DFT results

N(CH₃)₃* on the Ni-terminated δ-Ni₂Si(100) surface (axes b < a < c) | detailed balance with unit sticking on RPBE//rev-vdW-DF2 (remark: the same calculation in rev-vdW-DF2 missed its lab check on binding energies) | log10 k_des(200 °C) in s⁻¹: 11.6 | log10 k_des(300 °C) in s⁻¹: 12.5 | log10 k_des(400 °C) in s⁻¹: 13.0
SiHCl3 adsorbed on Mo(110) | detailed balance with unit sticking on r²SCAN+rVV10//rev-vdW-DF2 (remark: the same calculation in rev-vdW-DF2 missed its lab check on binding energies; some starts fell apart, so it may be short-lived) | log10 k_des(200 °C) in s⁻¹: 8.9 | log10 k_des(300 °C) in s⁻¹: 10.1 | log10 k_des(400 °C) in s⁻¹: 10.9
Al(CH₃)ClI* on Al-terminated Al₃Ta(110) | detailed balance with unit sticking on r²SCAN+rVV10//rev-vdW-DF2 (remark: the same calculation in rev-vdW-DF2 missed its lab check on binding energies) | log10 k_des(200 °C) in s⁻¹: -5.3 | log10 k_des(300 °C) in s⁻¹: -1.3 | log10 k_des(400 °C) in s⁻¹: 1.4
IrF6 adsorbed on Si-terminated IrSi(011) (axes b < a < c) | detailed balance with unit sticking on r²SCAN+rVV10//rev-vdW-DF2 (remark: the same calculation in rev-vdW-DF2 missed its lab check on binding energies) | log10 k_des(200 °C) in s⁻¹: -35.3 | log10 k_des(300 °C) in s⁻¹: -26.4 | log10 k_des(400 °C) in s⁻¹: -20.2